Formula & System & Functional & Remark & Result \\
\hline
Rh (fcc) sigma-9 (114)[1$\bar{1}$0] symmetric tilt boundary containing Ta & 1 solute atom per 1.23 nm² & DFT (r2SCAN) & not checked against measurements; the host has moments that may be an artifact; the fracture surfaces are metastable & surface segregation energy from a substitutional site in bulk Rh, solute at its most stable site on either fracture surface (negative if bound) -0.60 eV \\
Sn at the Rh/TaN coincidence phase boundary, (111) plane of Rh against the Ta-terminated (0001) plane of WC-type TaN & one impurity atom per 1.00 nm², near-coincidence match of 16:13 surface cells, in-plane rotation 13.9°, misfit accommodated by straining TaN 1.5% and 1.5% & DFT (r2SCAN) & not checked against measurements; an idealized interface, with no sites tried inside the TaN; the host has moments that may be an artifact; the conductor would break within itself first & solute free-surface segregation energy, Rh fracture surface vs bulk Rh substitutional site (negative if favourable) -1.45 eV \\
Ru at the Rh(111)/N-terminated wurtzite AlN(000$\bar{1}$) coincidence interface & one impurity atom per 0.75 nm², near-coincidence match of 4:3 surface cells, in-plane rotation 30°, misfit accommodated by straining AlN -0.1% and -0.1% & DFT (r2SCAN) & not checked against measurements; an idealized interface, with no sites tried inside the AlN; includes a transfer of charge that parted faces wouldn't have & free-surface segregation energy, solute on the AlN fracture surface, referenced to a substitutional site in bulk rhodium (negative if bound) 0.48 eV \\